Computed values

crystal & space group & theory & crystal binding energy relative to isolated atoms [eV per atom] \\
\hline
Cd$_2$GeSiN$_4$ & I$\bar{4}$, No. 82 & AFQMC & 4.220 \\
Al$_2$PAsO$_8$ & Cmmm, No. 65 & AFQMC & 5.374 \\
KSbS2 & C2/c & AFQMC & 3.272 \\
BSeF & Amm2, No. 38 & AFQMC & 4.463 \\